Calculated properties

the RhMn5 (10-10) surface (#189) (11.3 Å film) was studied in HISS, where its work function Φ equals 4.45 eV.

Ga3InSe3S (#160) was studied in TPSSh, where its computed widest DOS gap near the Fermi level EF equals 1.554 eV and its computed energy gap between occupied and unoccupied states equals 1.554 eV.

Within DFT-r2SCAN, a neutral Ti-on-Ru antisite (next to 3 Ta and 5 Ti) in Cu2Ru3TaTi4 (#8) (30-atom cell, from the pure elements) is found to have a formation energy of 1.79 eV.

Within HISS, a sheet of NpO2F2 (R-3m) (2 layers) is found to have a valence band maximum below the vacuum level of 10.99 eV.

A neutral S vacancy in Ga4Se3S (#31) (32-atom cell, from the pure elements) was studied in r2SCAN+D3(BJ), where its formation energy equals 3.57 eV.

the AlAg2Mn2S6 (010) surface (#12) (10.1 Å film) was studied in DFT-r2SCAN, where its net magnetic moment μ equals 0.64 μB/atom.

VNbO4 (Pmma) was studied in DFT-HSE06, where its computed energy gap between occupied and unoccupied states equals 1.293 eV and its maximum local spin moment equals 1.772 Bohr magnetons.

Within DFT-HSE06, a Te atom occupying a Se lattice site (2-fold site) in a sheet of SnWS2Se2 (12.5% Te) (remark: doubtful) is found to have a work function Φ of 5.92 eV.

Within HSE06+D3, a freestanding sheet of silicon monotelluride (#36) (1 layer) is found to have a computed VBM–CBM gap of 1.17 eV. When bulk SiTe (amorphous) is measured, the optical gap is 1.24 eV (mobility edge to mobility edge transition, pump-probe reflectivity).

A Br atom occupying an I lattice site in CaCs2Cl2I2 (#139) (1 in 10) was studied in DFT-r2SCAN, where its ΔE_sub equals -0.49 eV.

the Ga2Mg6N (111) surface (#225) (9.9 Å film) was studied in DFT-PBEsol, where its surface energy σ equals 0.78 J/m^2.

The (100) surface of Al2BAs3 (I-4m2) (7.5 Å film) was studied in DFT (LDA), where its valence band maximum below the vacuum level equals 4.98 eV.

CuNb3 (#223) was studied in DFT-r2SCAN, where its average DOS within approximately ±0.4 eV of the Fermi level equals 1.120 states/eV per atom.

Within PET-OMat-S (machine-learned potential), RuFeCaSiP (#44) is found to have an atomic volume of 15.7 Å³/atom.

MoTaS2Se2 (#10) was studied in rev-vdW-DF2, where its average DOS within approximately ±0.4 eV of the Fermi level equals 0.535 states/eV per atom.

Hg3Mg2SSe4 (#8) was studied in DFT-HSE06, where its median optical transition energy E_med equals 5.040 eV.

A neutral Pt-on-Fe antisite in TiMnFePt (F-43m) (32-atom cell, from the pure elements) was studied in MACE-MPA-0 (machine-learned potential), where its formation energy equals -0.93 eV.

Within DFT-r2SCAN, a (100) thin film of Zn2Ge3O8 (about 10 Å thick (on the ordered crystal's own axes), with Cu for the outermost Zn) is found to have an EA of 6.05 eV.

A S atom occupying a Se lattice site (site 2 of 3) in MoTiSe3Te (#156) (1 in 12) was studied in DFT-HSE06, where its average DOS within approximately ±0.4 eV of the Fermi level equals 0.218 states/eV per atom.

Co3Rh3Ir3V2Ta (#2) was studied in DFT-r2SCAN, where its formation enthalpy equals -0.36 eV per atom.

K2Au4AsPSe8 (P222) was studied in DFT-r2SCAN, where its formation enthalpy equals -0.41 eV per atom.

the InZrSeS (11-20) surface (#160) (3.6 Å film) was studied in r2SCAN+SOC, where its work function Φ equals 4.32 eV.

the Ir2HfMg (110) surface (#123) (4.5 Å film) was studied in SCAN+rVV10 (remark: doubtful: it includes the strain energy of another functional's geometry), where its surface energy σ equals 2.31 J/m^2.

Within r2SCANh, a W atom occupying a Si lattice site in sinoite (disilicon dinitride oxide) (1 in 24) is found to have a computed widest DOS gap near the Fermi level EF of 2.647 eV, a computed energy gap between occupied and unoccupied states of 2.647 eV, a net μ_spin per cell of 2 Bohr magnetons and a maximum local spin moment of 0.893 Bohr magnetons.